the reaction RuF5* + B* → RuF4* + BF* on Ru(0001) precovered with 23.6 B per nm², 1.02 nm² cell; harmonic transition-state theory on RPBE//rev-vdW-DF2 (remark: the surface itself rearranges; the layer rearranges into a higher form than its reference, and a lower one may exist; an adsorbed state may be short-lived; it may split as it lands; the layer has a lower arrangement that the search missed; the search may have missed a lower arrangement of the layer; only an estimate, as no saddle converged; may be too fast, as any rise to the separated fragments isn't counted); 200 °C forward rate constant per site at unit coverages, log10(k/s⁻¹): 13.0; 300 °C forward rate constant per site at unit coverages, log10(k/s⁻¹): 13.1; 400 °C forward rate constant per site at unit coverages, log10(k/s⁻¹): 13.1